Simulation summary

Within r2SCAN + T-matrix and Boltzmann transport, interstitial Si in cubic gallium monoarsenide (charge +2, no free-carrier scattering, 1e20 defects/cm³) (remark: this method missed its lab check on dopants that give free carriers; the defect's scattering is probably a little low) is found to have a mean phonon-defect scattering rate at 0.5 THz (force-constant perturbation only) of 0.0082 ns⁻¹, a mean phonon-defect scattering rate at 1 THz (force-constant perturbation only) of 0.15 ns⁻¹, a mean phonon-defect scattering rate at 1.5 THz (force-constant perturbation only) of 1.9 ns⁻¹, a mean phonon-defect scattering rate at 2 THz (force-constant perturbation only) of 27 ns⁻¹, a mean phonon-defect scattering rate at 3 THz (force-constant perturbation only) of 68 ns⁻¹ and a mean phonon-defect scattering rate at 4 THz (force-constant perturbation only) of 350 ns⁻¹.
Within PBEsol (partly with r2SCAN force constants) + T-matrix and Boltzmann transport, a P-on-O substitution in beta-gallium sesquioxide in C2/m (threefold (two tetrahedral Ga neighbors) O site, charge -1, P relaxed off the site, no free-carrier scattering, 1e20 defects/cm³) (remark: the same calculation in r2SCAN missed its lab check on dopants that give free carriers; the defect's scattering is probably a little low) is found to have a mean phonon-defect scattering rate at 1.5 THz (force-constant perturbation only) of 9.3 ns⁻¹, a mean phonon-defect scattering rate at 2 THz (force-constant perturbation only) of 64 ns⁻¹, a mean phonon-defect scattering rate at 3 THz (force-constant perturbation only) of 100 ns⁻¹, a mean phonon-defect scattering rate at 4 THz (force-constant perturbation only) of 96 ns⁻¹ and a mean phonon-defect scattering rate at 6 THz (force-constant perturbation only) of 98 ns⁻¹.
Cu on Ga's site in zinc-blende GaP in F-43m (charge -2, no free-carrier scattering, 1e20 defects/cm³) was studied in r2SCAN + T-matrix and Boltzmann transport (remark: this method missed its lab check on dopants that give free carriers; the defect's scattering is probably a little low; the change in the bonds probably reaches beyond the atoms calculated), where its mean phonon-defect scattering rate at 0.5 THz (force-constant perturbation only) equals 0.0026 ns⁻¹, its mean phonon-defect scattering rate at 1 THz (force-constant perturbation only) equals 0.046 ns⁻¹, its mean phonon-defect scattering rate at 1.5 THz (force-constant perturbation only) equals 0.29 ns⁻¹, its mean phonon-defect scattering rate at 2 THz (force-constant perturbation only) equals 1.4 ns⁻¹ and its mean phonon-defect scattering rate at 3 THz (force-constant perturbation only) equals 13 ns⁻¹.
Br on C's site in 3C-SiC in F-43m (charge +3, no free-carrier scattering, 1e20 defects/cm³) was studied in r2SCAN + T-matrix and Boltzmann transport (remark: this method missed its lab check on dopants that give free carriers; the defect's scattering is probably a little low), where its mean phonon-defect scattering rate at 2 THz (force-constant perturbation only) equals 0.10 ns⁻¹, its mean phonon-defect scattering rate at 3 THz (force-constant perturbation only) equals 0.58 ns⁻¹, its mean phonon-defect scattering rate at 4 THz (force-constant perturbation only) equals 2.2 ns⁻¹, its mean phonon-defect scattering rate at 6 THz (force-constant perturbation only) equals 26 ns⁻¹, its mean phonon-defect scattering rate at 8 THz (force-constant perturbation only) equals 170 ns⁻¹ and its mean phonon-defect scattering rate at 12 THz (force-constant perturbation only) equals 92 ns⁻¹.
Within r2SCAN + T-matrix and Boltzmann transport, a Mo-on-Al substitution in wurtzite aluminium nitride (charge +3, no free-carrier scattering, 1e20 defects/cm³) (remark: this method missed its lab check on dopants that give free carriers; the defect's scattering is probably a little low) is found to have a mean phonon-defect scattering rate at 2 THz (force-constant perturbation only) of 0.40 ns⁻¹, a mean phonon-defect scattering rate at 3 THz (force-constant perturbation only) of 2.0 ns⁻¹, a mean phonon-defect scattering rate at 4 THz (force-constant perturbation only) of 6.2 ns⁻¹, a mean phonon-defect scattering rate at 6 THz (force-constant perturbation only) of 30 ns⁻¹, a mean phonon-defect scattering rate at 8 THz (force-constant perturbation only) of 110 ns⁻¹ and a mean phonon-defect scattering rate at 12 THz (force-constant perturbation only) of 160 ns⁻¹.
Within PBEsol (partly with r2SCAN force constants) + T-matrix and Boltzmann transport, a Ca-on-Zn substitution in B4 zinc monoxide (neutral, 1e20 defects/cm³) (remark: the same calculation in r2SCAN missed its lab check; the longest shear waves are probably too slow) is found to have a mean phonon-defect scattering rate at 0.5 THz (force-constant perturbation only) of 0.063 ns⁻¹ and a mean phonon-defect scattering rate at 1 THz (force-constant perturbation only) of 0.82 ns⁻¹.
A Pt-on-Mg substitution in periclase (magnesium monoxide) (neutral, 2 unpaired electrons, 1e20 defects/cm³) was studied in r2SCAN + T-matrix and Boltzmann transport (remark: this method missed its lab check; leaves out scattering by the defect's spin or reorientation), where its mean phonon-defect scattering rate at 2 THz (force-constant perturbation only) equals 0.21 ns⁻¹, its mean phonon-defect scattering rate at 3 THz (force-constant perturbation only) equals 1.1 ns⁻¹, its mean phonon-defect scattering rate at 4 THz (force-constant perturbation only) equals 3.7 ns⁻¹, its mean phonon-defect scattering rate at 6 THz (force-constant perturbation only) equals 19 ns⁻¹, its mean phonon-defect scattering rate at 8 THz (force-constant perturbation only) equals 60 ns⁻¹ and its mean phonon-defect scattering rate at 12 THz (force-constant perturbation only) equals 130 ns⁻¹.
A Sb-on-B substitution in zinc-blende boron monoarsenide (charge +1, 1 unpaired electron, no free-carrier scattering, 1e20 defects/cm³) was studied in HSE06 (partly with r2SCAN force constants) + T-matrix and Boltzmann transport (remark: the same calculation in r2SCAN missed its lab check on dopants that give free carriers; leaves out scattering by the defect's spin or reorientation; from a small supercell, whose images affect the defect strongly), where its mean phonon-defect scattering rate at 1.5 THz (force-constant perturbation only) equals 2.8 ns⁻¹, its mean phonon-defect scattering rate at 2 THz (force-constant perturbation only) equals 42 ns⁻¹, its mean phonon-defect scattering rate at 3 THz (force-constant perturbation only) equals 140 ns⁻¹, its mean phonon-defect scattering rate at 4 THz (force-constant perturbation only) equals 60 ns⁻¹, its mean phonon-defect scattering rate at 6 THz (force-constant perturbation only) equals 65 ns⁻¹ and its mean phonon-defect scattering rate at 8 THz (force-constant perturbation only) equals 48 ns⁻¹.
Within r2SCAN + T-matrix and Boltzmann transport, a Sb-on-P substitution in zinc-blende indium monophosphide (neutral, 1e20 defects/cm³) (remark: this method missed its lab check) is found to have a mean phonon-defect scattering rate at 0.5 THz (force-constant perturbation only) of 0.0055 ns⁻¹, a mean phonon-defect scattering rate at 1 THz (force-constant perturbation only) of 0.18 ns⁻¹, a mean phonon-defect scattering rate at 1.5 THz (force-constant perturbation only) of 4.3 ns⁻¹, a mean phonon-defect scattering rate at 2 THz (force-constant perturbation only) of 30 ns⁻¹ and a mean phonon-defect scattering rate at 3 THz (force-constant perturbation only) of 16 ns⁻¹.
Within PBEsol (partly with r2SCAN force constants) + T-matrix and Boltzmann transport, interstitial Na in diamond (carbon) (charge +1, no free-carrier scattering, 1e20 defects/cm³) (remark: the same calculation in r2SCAN missed its lab check on dopants that give free carriers; from a small supercell, whose images affect the defect strongly) is found to have a mean phonon-defect scattering rate at 4 THz (force-constant perturbation only) of 1.0 ns⁻¹, a mean phonon-defect scattering rate at 6 THz (force-constant perturbation only) of 5.9 ns⁻¹, a mean phonon-defect scattering rate at 8 THz (force-constant perturbation only) of 22 ns⁻¹, a mean phonon-defect scattering rate at 12 THz (force-constant perturbation only) of 120 ns⁻¹, a mean phonon-defect scattering rate at 16 THz (force-constant perturbation only) of 160 ns⁻¹ and a mean phonon-defect scattering rate at 24 THz (force-constant perturbation only) of 280 ns⁻¹.
Within r2SCAN + T-matrix and Boltzmann transport, interstitial Zn in zinc-blende aluminium arsenide (charge +2, no free-carrier scattering, 1e20 defects/cm³) (remark: this method missed its lab check on dopants that give free carriers; the defect's scattering is probably a little low) is found to have a mean phonon-defect scattering rate at 0.5 THz (force-constant perturbation only) of 0.0018 ns⁻¹, a mean phonon-defect scattering rate at 1 THz (force-constant perturbation only) of 0.042 ns⁻¹, a mean phonon-defect scattering rate at 1.5 THz (force-constant perturbation only) of 0.42 ns⁻¹, a mean phonon-defect scattering rate at 2 THz (force-constant perturbation only) of 4.8 ns⁻¹, a mean phonon-defect scattering rate at 3 THz (force-constant perturbation only) of 52 ns⁻¹ and a mean phonon-defect scattering rate at 4 THz (force-constant perturbation only) of 54 ns⁻¹.
A Li-on-In substitution in IGZO in R3m (ordered model, charge -2, no free-carrier scattering, 1e20 defects/cm³) was studied in r2SCAN + T-matrix and Boltzmann transport (remark: this method missed its lab check on dopants that give free carriers; the defect's scattering is probably a little low; the real, disordered material conducts heat much less well; rough, as an atom is too loosely held to be harmonic), where its mean phonon-defect scattering rate at 0.5 THz (force-constant perturbation only) equals 0.075 ns⁻¹, its mean phonon-defect scattering rate at 1 THz (force-constant perturbation only) equals 1.3 ns⁻¹, its mean phonon-defect scattering rate at 1.5 THz (force-constant perturbation only) equals 48 ns⁻¹, its mean phonon-defect scattering rate at 2 THz (force-constant perturbation only) equals 24 ns⁻¹, its mean phonon-defect scattering rate at 3 THz (force-constant perturbation only) equals 66 ns⁻¹ and its mean phonon-defect scattering rate at 4 THz (force-constant perturbation only) equals 84 ns⁻¹.
A H-on-O substitution in bixbyite diindium trioxide (charge +1, no free-carrier scattering, 1e20 defects/cm³) was studied in HSE06 (partly with r2SCAN force constants) + T-matrix and Boltzmann transport (remark: the same calculation in r2SCAN missed its lab check on dopants that give free carriers; the defect's scattering is probably a little low; rough, as an atom is too loosely held to be harmonic), where its mean phonon-defect scattering rate at 0.5 THz (force-constant perturbation only) equals 0.10 ns⁻¹, its mean phonon-defect scattering rate at 1 THz (force-constant perturbation only) equals 2.3 ns⁻¹, its mean phonon-defect scattering rate at 1.5 THz (force-constant perturbation only) equals 29 ns⁻¹, its mean phonon-defect scattering rate at 2 THz (force-constant perturbation only) equals 90 ns⁻¹, its mean phonon-defect scattering rate at 3 THz (force-constant perturbation only) equals 50 ns⁻¹ and its mean phonon-defect scattering rate at 4 THz (force-constant perturbation only) equals 56 ns⁻¹.
Within r2SCAN + T-matrix and Boltzmann transport, Mg on Si's site in zinc-blende GeSi in F-43m (ordered model, charge -2, no free-carrier scattering, 1e20 defects/cm³) (remark: this method missed its lab check on dopants that give free carriers; the change in the bonds probably reaches beyond the atoms calculated; the real, disordered material conducts heat much less well) is found to have a mean phonon-defect scattering rate at 0.5 THz (force-constant perturbation only) of 0.027 ns⁻¹, a mean phonon-defect scattering rate at 1 THz (force-constant perturbation only) of 0.49 ns⁻¹, a mean phonon-defect scattering rate at 1.5 THz (force-constant perturbation only) of 3.4 ns⁻¹, a mean phonon-defect scattering rate at 2 THz (force-constant perturbation only) of 31 ns⁻¹, a mean phonon-defect scattering rate at 3 THz (force-constant perturbation only) of 130 ns⁻¹ and a mean phonon-defect scattering rate at 4 THz (force-constant perturbation only) of 72 ns⁻¹.
A Ba-on-Al substitution in sapphire (aluminum(III) oxide) (charge -1, Ba relaxed off the site, no free-carrier scattering, 1e20 defects/cm³) was studied in HSE06 (partly with r2SCAN force constants) + T-matrix and Boltzmann transport (remark: the same calculation in r2SCAN missed its lab check on dopants that give free carriers; the defect's scattering is probably a little low), where its mean phonon-defect scattering rate at 2 THz (force-constant perturbation only) equals 0.95 ns⁻¹, its mean phonon-defect scattering rate at 3 THz (force-constant perturbation only) equals 4.6 ns⁻¹, its mean phonon-defect scattering rate at 4 THz (force-constant perturbation only) equals 15 ns⁻¹, its mean phonon-defect scattering rate at 6 THz (force-constant perturbation only) equals 140 ns⁻¹, its mean phonon-defect scattering rate at 8 THz (force-constant perturbation only) equals 210 ns⁻¹ and its mean phonon-defect scattering rate at 12 THz (force-constant perturbation only) equals 260 ns⁻¹.
Within HSE06 (partly with r2SCAN force constants) + T-matrix and Boltzmann transport, a Cr-on-Ga substitution in hexagonal gallium mononitride (charge +1, 2 unpaired electrons, no free-carrier scattering, 1e20 defects/cm³) (remark: the same calculation in r2SCAN missed its lab check on dopants that give free carriers; the defect's scattering is probably a little low; leaves out scattering by the defect's spin or reorientation; the change in the bonds probably reaches beyond the atoms calculated; from a small supercell, whose images affect the defect strongly) is found to have a mean phonon-defect scattering rate at 1 THz (force-constant perturbation only) of 0.0067 ns⁻¹, a mean phonon-defect scattering rate at 1.5 THz (force-constant perturbation only) of 0.037 ns⁻¹, a mean phonon-defect scattering rate at 2 THz (force-constant perturbation only) of 0.13 ns⁻¹, a mean phonon-defect scattering rate at 3 THz (force-constant perturbation only) of 0.73 ns⁻¹, a mean phonon-defect scattering rate at 4 THz (force-constant perturbation only) of 2.9 ns⁻¹ and a mean phonon-defect scattering rate at 6 THz (force-constant perturbation only) of 14 ns⁻¹.